Calculated properties

compound, system, method, remark, energy relative to the bulk monoclinic (P21/c) phase and free H2O at 0 K [meV per cation], energy of the crystal that it was cut from relative to the bulk monoclinic (P21/c) phase [meV per cation]
a free-standing (210) film of 8 cation layers cut from antipolar orthorhombic (Pbca) HfO2, "indexed on a 10.0 × 5.2 × 5.0 Å cell, with 3 H2O taken up on each face per 73 Å² cell", LDA on r2SCAN+rVV10 geometries, not checked against measurements, 161.4, 28.9
a free-standing (011) film of 8 cation layers cut from antipolar orthorhombic (Pbca) Hf0.5Zr0.5O2, "indexed on a 10.0 × 5.2 × 5.1 Å cell, Hf and Zr in alternate planes, with 6 H2O taken up on each face per 73 Å² cell", one-shot HSE06 on r2SCAN+rVV10 orbitals and geometries, not checked against measurements, 34.4, 54.8